Simulation summary

We ran r²SCAN+U+rVV10 on Cs2CaFeI6 [C2/m] and found that its hole mass along the a-axis is 0.71 m_e, its hole effective mass along b is 1.7 m_e and its effective mass of holes along c* is 12 m_e.
When RbTiSn2Cl8 [P-1] is calculated with r²SCAN+U+rVV10, the hole mass along an axis tilted 12° from [1−11] is 1.9 m_e, the hole mass along an axis tilted 9° from [11−1] is 3.4 m_e and the hole mass along an axis tilted 14° from [011] is 27 m_e.
We ran r²SCAN+rVV10 on C12H18S6 [R-3] and found that its in-plane (ab) hole effective mass is 5.4 m_e and its m*h,∥c is 10 m_e.
We ran r²SCAN on KYCu2O4 [P4/mmm] and found that its in-plane (ab) hole effective mass is 0.33 m_e.